Calculated properties

Q: What does r2SCAN give for the N_O defect in a-In-Zn-O (In/Zn = 1/5) (fourfold oxygen site, Zn–O bonds of 1.93, 1.99, 2.04 and 2.07 Å before substitution, εF at the CBM, ½N2 and ½O2 as references) (remark: a learned potential made the glass; not checked against measurements, and a related check on crystals missed; one site in one model; in a larger cell the conduction band may take its electrons)?
A: The formation energy in charge state +1 is 4.88 eV and the formation energy in charge state -1 is 4.61 eV.

Task: estimate the r2SCAN result for interstitial C near the interface of SiO2 on the polar faces of 4H-SiC (0.6 Å into the amorphous SiO2 from interface 2, the C face, (000-1), of 4H-SiC against SiO2, bonded to 1 C + 2 O at charge +2, bonded to 1 C + 1 H + 1 O + 1 Si at charge -2, Fermi level at the VBM of 4H-SiC, against graphite) (remark: one site in one model; includes a wider rearrangement of the stack; the defect moves or rebonds away from this site; not checked against measurements).
Answer: defect formation energy in charge state -2 8.19 eV

Task: estimate the r2SCAN+rVV10//rev-vdW-DF2 result for atomic H adsorbed on Rh(111) precovered with 6.0 O per nm² (1.01 nm² cell) (remark: the same calculation in rev-vdW-DF2 missed its lab check on clean surfaces; the slab's lower magnetic state isn't used).
Answer: energy of formation from H2(g) -0.42 eV and weakening of adsorption relative to the clean surface (positive if weaker) 0.21 eV

Q: What does rev-vdW-DF2 give for CH3CH2CH2CH2 adsorbed on Si-terminated t-WSi2(112) (remark: this method missed its lab check)?
A: The formation energy with CH4(g) and H2(g) as reference states is 1.26 eV.

Task: estimate the RPBE//rev-vdW-DF2 result for NH2* on O-precovered Ru(0001), 5.9 O nm⁻² (slab cell with a surface area of 1.02 nm²) (remark: the same calculation in rev-vdW-DF2 missed its lab check on clean surfaces).
Answer: formation energy with NH3(g) and H2(g) as reference states 0.07 eV and weakening of adsorption relative to the clean surface (positive if weaker) 0.25 eV

Task: estimate the RPBE//rev-vdW-DF2 result for Ir(cyclo[CCH2CH2CHCHCH2CH2CH])(MeCp) adsorbed on Ir(111) precovered with 5.0 O per nm² (slab cell with a surface area of 1.61 nm²) (remark: the same calculation in rev-vdW-DF2 missed its lab check on clean surfaces).
Answer: E_f [reference phases: Ir(s), CH4(g), H2(g)] 17.48 eV and weakening of adsorption relative to the clean surface (positive if weaker) 0.99 eV

Q: What does r2SCAN+rVV10//rev-vdW-DF2 give for CH2CC* on Al-terminated RuAl(100) (remark: the same calculation in rev-vdW-DF2 missed its lab check)?
A: The formation energy with CH4(g) and H2(g) as reference states is 4.90 eV.

Q: What does HSE06 (relaxed in HSE06) give for an interstitial H2O (molecular or as 2 OH) in a-In-Ga-Zn-O with In:Ga:Zn = 1:1:4 (at a site beside a void where it rests at charge 0 as two hydroxyls, with O bonded to Zn at 1.97 Å, Zn at 1.98 Å, Zn at 2.00 Å, and O bonded to Zn at 1.88 Å, Zn at 2.10 Å, Ga at 2.14 Å, Fermi level at the conduction band minimum, against water vapour) (remark: a learned potential made the glass; not checked against measurements, and a related check on crystals missed; without dispersion; one site in one model; the glass itself moved as HSE06 relaxed it)?
A: The formation energy in charge state 0 is -0.98 eV.

Q: What does HSE06 give for H_i in low-density a-InGaZnO4 (ρ = 4.75 g/cm³) (mean over 3 sites with 3 In around the hydroxyl's O, Fermi level at the conduction band minimum, against ½H2) (remark: a learned potential made the glass; not checked against measurements)?
A: The formation energy in charge state +1 is -0.21 eV.

Q: What does rev-vdW-DF2 give for the NH adsorbate on Mo(321) (remark: this method missed its lab check)?
A: The formation energy with NH3(g) and H2(g) as reference states is -1.36 eV.

Task: estimate the DD-PBE0 result for the N_O defect in a-In-Zn-O (In/Zn = 2/1) (former O site (originally 3 × In at 2.11/2.14/2.16 Å, 1 × Zn at 2.39 Å), EF at CB edge, vs. 1/2 N2 and 1/2 O2) (remark: a learned potential made the glass; not checked against measurements, and a related check on crystals missed; a single hole may be bound too weakly; one site in one model).
Answer: formation energy in charge state 0 4.85 eV

Task: estimate the r2SCAN result for oxygen vacancy (V_O) close to the interface between amorphous ZrO2 and amorphous Al2O3 (distance to interface 1 = 0.9 Å, in a-Al2O3, neighbors 2 × Al, 1 × Zr, EF − E_VBM(a-ZrO2) = 0, μ from the O2 molecule) (remark: one site in one model; includes a wider rearrangement of the stack; not converged with the cell's size; not checked against measurements).
Answer: defect formation energy in charge state +1 3.46 eV and defect formation energy in charge state 0 6.48 eV